Simulation summary

Compound  Case  Method  Remark  Initial-state oxygen 1s core-electron binding energy minus its mean value in the film without defects [eV]  Defect-induced initial-state shift in the O 1s binding energy of the same atom [eV]
a-InGaZnO<sub>4</sub> cooled at a rate of 3 × 10¹² K/s  O atom (bonded to 1 Ga and 3 Zn; 3.51 Å from the defect) at an O vacancy (charge +2; the missing O was bonded to 1 In, 1 Ga and 1 Zn; nearest metals Zn at 2.2 Å, Ga at 2.5 Å, In at 2.7 Å, Ga at 3.2 Å and In at 3.4 Å)  DFT (r2SCAN)  not checked against measurements; a learned potential made the glass; without the cell's charged background, about 0.2 eV higher per unit of positive charge; with the core hole its sign may differ  0.25  0.23